[RPBE on rescaled r2SCAN geometries] Mo3Si (Pm-3n), interstitial Ar, under 1 bar of Ar, if no compound forms (remark: not checked against measurements; the small cell strains the interstitial, raising its energy): log10 of the solubility in Ar atoms per host atom (100 °C) = -190.7, log10 of the solubility in Ar atoms per host atom (400 °C) = -108.9, log10 of the solubility in Ar atoms per host atom (800 °C) = -71.0
[RPBE on rescaled r2SCAN geometries] nickel silicide Ni2Si (Pnma, no. 62), Ar interstitial defect (Ar_i), Ar kicks one Si atom off its site and occupies it, Ar pressure of 1 bar, assuming no compound formation (remark: not checked against measurements; the whole cell distorts with the interstitial, so it may depend much on the cell's size; the small cell strains the interstitial, raising its energy): log10 of the solubility in Ar atoms per host atom (100 °C) = -150.4, log10 of the solubility in Ar atoms per host atom (400 °C) = -86.4, log10 of the solubility in Ar atoms per host atom (800 °C) = -56.6